Within r2SCAN+rVV10, fcc Pt (111) on cubic ZrO2 (111), fit 2 is found to have a shortest distance across of 2.08 Å and an interface dipole of 0.961 eV.

Within r2SCAN+rVV10 with HSE06 band edges, PuBr3-type DyCl3 (001) on a monoclinic Li3TaO4 (001) substrate (remark: 4f levels left out) is found to have a valence offset (film less substrate) of -1.23 eV and a conduction offset (film less substrate) of -2.60 eV.

Within r2SCAN+rVV10, orthorhombic Y3Ge5 (001) on cubic TiN (100) is found to have a work of separation of 1.68 J/m², a shortest distance across of 2.09 Å and a contact potential of 1.66 eV.

The (041) surface of orthorhombic Sc3P (No. 63) was studied in PBEsol, where its surface energy equals 1.45 J/m².

Within r2SCAN+rVV10 with HSE06 band edges, cubic CuCl (100) on an orthorhombic Y3TaO7 (010) substrate is found to have a valence offset (film less substrate) of 1.58 eV and a conduction offset (film less substrate) of -1.12 eV.

orthorhombic ZnSiN2 (100) on an orthorhombic ZnGeN2 (100) substrate was studied in r2SCAN+rVV10 with HSE06 band edges, where its valence offset (film less substrate) equals -0.439 eV and its conduction offset (film less substrate) equals 1.18 eV.

Within r2SCAN with HSE06 band edges, GaSb (110) contacted by Pt (remark: this method failed a lab check: a barrier's change between two contacts on one III–V crystal; this method failed a lab check: a barrier's change between two nitrides or other such compounds on Si or Ge) is found to have an electron barrier of 0.409 eV and a hole barrier of 0.128 eV.

Within r2SCAN+rVV10, Ta (110) on a Ta2C (0001) substrate is found to have a work of separation of 5.80 J/m², a work of adhesion (at most twice the metal's surface energy) of 5.72 J/m², a contact angle of 0 degrees and a spacing of 2.43 Å.